reaction Ti(CH3NCH2)(N(CH3)2)3* → Ti(N(CH3)2)3* + CH3NCH2* on Si-terminated C49-TiSi2(021) (axes a < c < b) by rev-vdW-DF2 (remark: this method puts whole depositions too far uphill) => reaction energy with each species adsorbed separately -0.17 eV
pristine (101) face of TiO2 in the anatase structure, ordered monolayer of the phosphonic acid C10H6F17O3P (R-PO(OH)2 → RPO3H* + H*, R = 1H,1H,2H,2H-perfluorodecyl, H* on a surface anion) by r²SCAN+rVV10 on rev-vdW-DF2 geometries (remark: not checked against measurements; a small difference, which magnifies errors) => reaction energy per additional molecule as coverage goes from 2.07 to 2.58 nm⁻² (negative if favourable) -4.1 eV, reaction energy per additional molecule as coverage goes from 2.58 to 3.45 nm⁻² (negative if favourable) -2.7 eV
Si-doped monoclinic (P21/c) ZrO2 with 6.25% of the cation sites substituted, the dopants filling adjacent cation planes in turn, normal to the polar phase's c axis, Zr30Si2O64 supercell, zero stress by HSE06 (remark: not checked against measurements) => average high-frequency dielectric constant ε∞ 4.40
elementary step SiH2OH* + * → SiH2* + OH* on Mo(111) by harmonic transition-state theory on optB88-vdW//rev-vdW-DF2 (remark: the same calculation in rev-vdW-DF2 missed its lab check on barriers) => 200 °C forward rate constant, log10(k/s⁻¹) 7.8, 300 °C forward rate constant, log10(k/s⁻¹) 8.8, 400 °C forward rate constant, log10(k/s⁻¹) 9.5, log10(k_rev/s⁻¹) at 300 °C, per site at unit coverages 6.9
H–Si(110) (every top-layer Si singly H-terminated), reaction Si-H* + SiHCl3 → Si-Cl* + SiH2Cl2, at a gas pressure of 10 Pa, in a 1.25 nm² simulation cell by transition-state theory on optB88-vdW//r²SCAN+rVV10 (remark: not checked against measurements) => log10(k_des/s⁻¹) of the gaseous product at 250 °C 12.8
surface step NH3* + I* → NH2* + HI* on the Co/Si-terminated (100) face of CoSi by harmonic transition-state theory on RPBE//rev-vdW-DF2 => log10 k_fwd (s⁻¹ per site, unit coverages) at 200 °C -1.7, log10 k_fwd (s⁻¹ per site, unit coverages) at 300 °C 0.8, log10 k_fwd (s⁻¹ per site, unit coverages) at 400 °C 2.5, log10(k_rev/s⁻¹) at 300 °C, per site at unit coverages 9.7
cleavage of the Ge–H bond in the germanium cluster model Ge(GeH3)2F–H by HF in aqueous solution, microsolvated by 3 extra waters, 1 mol/L etchant, associative route by PBE0-D3(BJ)/SMD//B3LYP-D4 (remark: this method missed its lab check; ωB97M-V's barriers for Ge and SiGe are far above those from measured etch rates) => activation free energy at 25 °C (largest rise from the reactants or any earlier minimum) 114.3 kJ/mol, per-bond log10 TST rate (rate in s⁻¹) for 1 M etchant at T = 25 °C -7.2
methylated amorphous SiO2 (a model of SiOCH), with 2.8 Si-CH3 and 1.4 OH per nm², carrying the product of O-H* + Ru(EtCp)(dmpd) → O-Ru(EtCp)* + Hdmpd, reaction Ru(EtCp)* + H2 → RuH* + EtCpH, at a gas pressure of 10 Pa, in a 1.45 nm² simulation cell by transition-state theory on rev-vdW-DF2//r²SCAN+rVV10 (remark: not checked against measurements; a structure isn't fully relaxed; from a constrained structure, not a true saddle; one patch of a glass that a learned potential made; the precursor's own reaction is doubtful; the slab may have a lower form; with estimated vibrations) => log10 of the net rate per site in s⁻¹ at 150 °C, ignoring competing reactions -37.6, log10 of the net rate per site in s⁻¹ at 250 °C, ignoring competing reactions -28.9, log10 of the net rate per site in s⁻¹ at 350 °C, ignoring competing reactions -23.1, log10 of the net rate per site in s⁻¹ at 450 °C, ignoring competing reactions -18.9
the reaction SiH3SiH2* → SiH3* + SiH2* on Si-terminated TiSi(210) (axes b < c < a) by rev-vdW-DF2 (remark: not checked against measurements) => reaction energy with each species adsorbed separately 0.28 eV
an isolated pair of neutral F and Zr atoms, lowest electronic state found, spin-unrestricted by scalar-relativistic ωB97M-V (remark: unlike r2SCAN's) => number of unpaired electrons (nα − nβ) at r = 1.1 Å 1, number of unpaired electrons (nα − nβ) at r = 1.2 Å 1, number of unpaired electrons (nα − nβ) at r = 1.5 Å 1, number of unpaired electrons (nα − nβ) at r = 1.6 Å 1
*CH3CNHCH → *CH3CNHC + *H over Ru(0001) by r²SCAN+rVV10//rev-vdW-DF2 (remark: the same calculation in rev-vdW-DF2 missed its lab check) => activation energy from the adsorbed reactant 0.32 eV
Si-terminated fluorite CoSi2(111) under a thin melt-quenched Al2O3 layer, layer of 51 atoms per nm², mean of 2 samples, cut with its top layer 0.77 Å above the next (Co) layer, 147 Å² surface cell by r2SCAN (remark: a learned potential made the layer) => avg. Co-Al bond length, deposit–substrate 2.55 Å, avg. Si-Al bond length, deposit–substrate 2.70 Å, avg. Si-O bond length, deposit–substrate 1.75 Å